Computed values

PET-OMat-S (machine-learned potential) gives MgNi₂AsP (Fmm2, orthorhombic) (remark: doubtful: the cell and its end members may not have kept one structure) a MgNi₂P₂–MgNi₂As₂ mixing energy (I4/mmm endmembers as reference) of 10.16 meV per atom.